Computed values

gaseous Ni(dmae)2 (name: bis(2-dimethylaminoethoxo)nickel) was studied in ωB97X-D3(BJ), where its Ni-O distance (center to ligand) equals 1.843 Å, its Ni-N distance (center to ligand) equals 1.949 Å, its N-Ni-N angle equals 178 degrees, its smallest N-Ni-O angle equals 89 degrees, its largest N-Ni-O angle equals 91 degrees and its O-Ni-O angle equals 179 degrees.
Within ωB97X-D3(BJ), the reactant complex of the gas-phase ligand exchange Ni(acac)2 + AlH(CH3)2 → NiH(acac) + Al(acac)(CH3)2 (triplet; acac: acetylacetonate) is found to have a Ni-O distance (bond that the reaction breaks) of 2.01 Å, a Ni-O Mayer bond order (bond that the reaction breaks) of 0.71, a Al-H distance (bond that the reaction breaks) of 1.60 Å, a Al-H Mayer bond order (bond that the reaction breaks) of 0.96, a Ni-H distance (bond that the reaction forms) of 3.98 Å and a Ni-H Mayer bond order (bond that the reaction forms) of 0.00.